Computed values

With r2SCAN, we obtain for Ba3Bi2V3O14 (P-1) a formation energy of -2.54 eV atom⁻¹.
As measured, SrAl2O4 (P21) has a formation enthalpy of -554.98 kcal/mol (298 K). With HSE06, we obtain for SrAl2O4 (P21) a formation energy of -3.17 eV atom⁻¹.
Calculations on triclinic Cu$_2$Mg$_3$O$_{10}$As$_2$ (P$\bar{1}$, triclinic) with r²SCAN+U yield a formation energy of -1.89 eV atom⁻¹.
With r2SCAN, we obtain for rhombohedral Al$_3$Fe$_8$ (R$\bar{3}$m, rhombohedral) a formation energy of -0.17 eV atom⁻¹.
Calculations on tetragonal MnMo$_2$B$_2$ (P4/mbm, tetragonal) with r2SCAN yield a formation energy of -0.50 eV atom⁻¹.
With r2SCAN, we obtain for cubic BiNb$_3$ (Pm$\bar{3}$n, cubic) a formation energy of -0.04 eV atom⁻¹.
Calculations on L10 MnGa (P4/mmm) with r²SCAN+rVV10 yield a formation energy of -0.26 eV atom⁻¹.
With r²SCAN+rVV10, we obtain for KNd(SO4)2 (P-1) a formation energy of -2.32 eV atom⁻¹.